{"formula": "AlN:La (8.33 cat%), layered hexagonal structure with the layers fixed flat", "case": "clamped to the wurtzite phase's (0001) plane at +2% biaxial strain, one quasi-random Al44La4N48 cell", "xc": "DFT-PBEsol", "remark": "not checked against measurements", "energy relative to the wz film [meV per formula unit]": 283.2}
{"formula": "the gas-phase reaction Ti(N(CH3)2)2Cl2 → Ti(CH3NCH2)(N(CH3)2)Cl2 + H", "xc": "CCSD(T)//PBE0-D3(BJ)", "remark": "not checked against measurements", "ΔH_298K of reaction [kJ mol⁻¹]": 342.6}
{"formula": "polar orthorhombic (Pca2_1) ZrO2, La on 12.5% of cation sites, Ge on 6.25% of cation sites, compensating O vacancies on 3.12% of O sites", "case": "stress-free, one quasi-random Zr26La4Ge2O62 cell, uniform polarization reversal with oxygen crossing the cation planes, through Pbcm", "xc": "HSE06 on r²SCAN+rVV10 geometries", "remark": "the polar phase is strongly distorted; a more distorted form of the stress-free polar phase is lower; includes an atom's hop to another site", "calculated VBM–CBM gap (at the transition state) [eV]": 4.73}
{"formula": "hcp-Ru STGB (10-12)[1-210] with Mn solute", "case": "substituting on the most open Ru site, one solute atom per 0.69 nm²", "xc": "DFT-r2SCAN", "remark": "this method missed its lab check", "E_seg relative to a substitutional site in bulk Ru (negative if bound) [eV]": -0.16}
{"formula": "4H-silicon carbide", "sg": "P63mc", "case": "Sc atom occupying a C lattice site, on the 2b site with 4 Si neighbours at a mean 1.88 Å", "xc": "DFT-HSE06", "remark": "a lower state may be missing; a further charge may be stable; not checked against measurements", "upper limit of the stable charge-state range [e]": 3, "lowest value of q among the stable charge states [e]": -1}
{"formula": "C2H5* ⟶ CH3* + CH2* dissociation on the mixed Ru/Si-terminated (110) facet of RuSi (CsCl type)", "xc": "optB88-vdW//rev-vdW-DF2", "remark": "the same calculation in rev-vdW-DF2 missed its lab check", "reaction barrier measured from the adsorbed reactant [eV]": 1.94}
{"formula": "amorphous InGaZnO4 with a low mass density of 5.24 g cm⁻³", "case": "O atom (bonded to 1 In, 1 Ga and 1 Zn at 1.82 to 2.11 Å) (the lower in coupling of 2 such), defect-free, quenched sample 1", "xc": "HSE06 on r²SCAN geometries", "remark": "such values missed their lab check; a learned potential made the glass", "¹⁷O quadrupole coupling C_Q (eQV_zz/h) [MHz]": 4.86}
{"formula": "Br atom elimination from ZrBr3 upon gas-phase electron capture to leave the ZrBr2⁻ anion", "xc": "B2GP-PLYP-D3(BJ)//ωB97X-D3(BJ)", "remark": "not checked against measurements; a ground state's spin is unsure", "thermochemical onset at 0 K [eV]": 3.11}
{"formula": "bare W(110)", "case": "surface W atom (bonded to 10 W, and to Cl of the adsorbate; level with the adsorbate-free surface's top heavy atom; one of 9 alike) beside the adsorbed product of the step MoCl5 → MoCl4* + Cl*, coverage 0.88 per nm²", "xc": "RPBE ΔSCF on r²SCAN+rVV10 geometries", "remark": "its lab check passed, but had no case like this; the product may have lower forms", "binding energy of the W 4f7/2 photoemission line (zero at the Fermi level, calibrated using one measured line) [eV]": 31.21, "W 4f7/2 relative binding energy (substrate line set to zero) [eV]": -0.19}
{"formula": "decomposition of adsorbed Rh(CH2CHCH2)3 to adsorbed Rh(CH2CHCH2)2 and adsorbed CH2CHCH2 on the Rh(111) surface", "xc": "optB88-vdW//rev-vdW-DF2", "remark": "the same calculation in rev-vdW-DF2 missed its lab check; it probably has a faster way to split; the saddle is mainly another motion than the bond's breaking", "reaction barrier measured from the adsorbed reactant [eV]": 0.46, "transition-state energy relative to the gas-phase reactant [eV]": -0.88}
{"formula": "tetragonal NbBe12", "sg": "I4/mmm", "experimental value": "a = 7.357, c = 4.247 Å (X-ray diffraction)", "xc": "DFT-r2SCAN", "cell length a [Å]": 7.331, "lattice parameter c [Å]": 4.189}
{"formula": "hydroxylated alpha-phase Al2O3 (0001) with 15.3 × 10¹⁴ bridging OH groups per cm²", "case": "C atom (in C2F3O2; bonded to 3 F and C) of the adsorbed product of the step OH* + CF3COOH → O2CCF3* + H2O, coverage 0.73 per nm²", "xc": "HSE06 ΔSCF on r²SCAN+rVV10 geometries", "remark": "not checked against measurements; the product may have lower forms", "C 1s BE shift (reference: C attached to C and 3 F in CF3COOH vapor) [eV]": -2.29}